Calculated properties

AlB2-type B$_{2}$Hf [P6/mmm, #191], under 5 GPa pressure by DFT-PBEsol -> theoretical electronic band gap 0.00 eV [measured: B2Hf (P6/mmm) at ambient pressure: band gap = 0 eV (a metal, no gap)]
AlCaHSi [P3m1, #156], biaxially strained by -3% in the (0001) plane, cell otherwise fixed by revPBE+D3(BJ) -> theoretical electronic band gap 0.34 eV
Ge3C [P-4m2] by DFT (LDA) -> density of states N(E) averaged over approximately E$_{F}$ ± 0.2 eV 0.108 states/eV per atom
2H delafossite CuInO$_{2}$ by DFT-PBE (remark: doubtful: the gap is so narrow that the bands may be inverted) -> conduction-band effective mass 0.47 m_0